At the MACE-MPA-0 (machine-learned potential) level, indium aluminum oxide (InAlO3) [R3c, rhombohedral] shows an E_f of -2.39 eV per atom. According to DFT (PBEsol), intermetallic Cd5Cu [P4/mmm, tetragonal] has a min. optical phonon freq. at Γ (imag. as negative) of 26.23 cm^-1. According to HSE06 hybrid DFT, Cs4Ca2Cl4IBr3 [Amm2] (+1% uniaxial strain along [010], other dimensions held) has a calculated E_gap of 5.43 eV. According to r2SCAN meta-GGA, gold niobium telluride (Au3NbTe4) [Imm2, orthorhombic] has a volume of 28.5 Å³ per atom.